Task: estimate the r²SCAN result for Cu₂ZnSnS₄ [Ama2].
Answer: density of states within about 0.4 eV of the Fermi energy 0.275 states/eV per atom

Task: estimate the SOGGA result for Zr8Ni [I4/mmm].
Answer: theoretical energy band gap 0.00 eV

Q: What does SevenNet-0 (machine-learned potential) give for HoSb₂O₄Cl [P4/mmm]?
A: The atomic volume is 15.9 Å3/atom.

Q: What does PBEsol give for AuCuTe [Cmcm]?
A: The lowest q = 0 optical phonon frequency ν_opt (minus sign if imaginary) is 36.30 cm-1.